Calculated properties

formula & method & remark & Δ‡H at 298 K (singlet PES, referenced to separated reactants) [kJ/mol] \\
\hline
reaction of Al(C2H5)(CH3O)2 with CH3OH to form Al(CH3O)3 and C2H6 in the gas phase & CCSD(T)//ωB97X-D3(BJ) & the same calculation in ωB97M-V missed its lab check on activation energies & -11.3 \\